Computed values

crystal & symmetry & system & functional & result \\
\hline
VPd intermetallic & #62 & (110)-oriented surface, 5.9 Å slab & MEAM (force field) & γ_surf 2.3 J/m² \\
Mg4In3 & P63/m & (0001) surface, 5.3 Å film & DFT-r2SCAN & γ_surf 0.5 J/m² \\
Y2Pd4Ga3Ge & P-4m2 & neutral Y-on-Pd antisite (site 1 of 3), 30-atom cell & HSEsol & density of states N(E) averaged over approximately EF ± 0.4 eV 0.391 states/eV per atom \\
Sc2HfIr2 intermetallic & #164 & (11-20)-oriented surface, 8.9 Å slab & r2SCAN+SOC & density of states N(E) averaged over approximately EF ± 0.2 eV 0.785 states/eV per atom \\
Fe4Pt5Ni intermetallic & #123 & (110)-oriented surface, 7.6 Å slab & HISS & WF 4.7 eV \\
CsRbTlBi intermetallic & #44 & (010)-oriented surface, 9.4 Å slab & DFT-r2SCAN & mean NN distance 3.409 Å; film thickness t from the outermost nuclear positions 7.371 Å; shortest interatomic contact 3.041 Å \\
cesium sodium copper phosphide CsNaCuP & #11 & - & DFT-PBEsol & formation energy from the elements -0.3 eV atom⁻¹ \\
V4C3Si & #194 & Ta at the vanadium position (Ta_V) (6-fold site), 12.5% Ta doping & DFT (LDA) & density of states N(E) averaged over approximately EF ± 0.4 eV 0.615 states/eV per atom \\
barium lanthanum oxide Ba4LaO5 & #79 & (100)-oriented surface, 8.5 Å slab & DFT-r2SCAN & γ_surf 0.5 J/m² \\
Ti3Rh intermetallic & #63 & (001)-oriented surface, 13.1 Å slab & DFT-PBEsol & calculated bandgap 0.0 eV \\
Ti3InS6 & P-3m1 & - & PBEsol+DMFT & maximum dynamically screened moment of a d shell in the paramagnetic state 0.136 μB; maximum instantaneous local moment of a d shell 1.486 μB \\
CaPd2Sn & Pmmn & (010) surface, 10.2 Å film & DFT-HSE06 & WF 3.9 eV \\